| Crystal | Space group | System | Method | Remark | Mean distance from Mg to 4 C neighbours (for the defect's Mg) [Å] |
|---|---|---|---|---|---|
| 4H-SiC | P63mc | Ga on Si's site next to Mg on Si's site, 4H polytype, charge -1, Cs symmetry | RPBE at r2SCAN's lattice | the ground state's spin is unsure | 2.094 |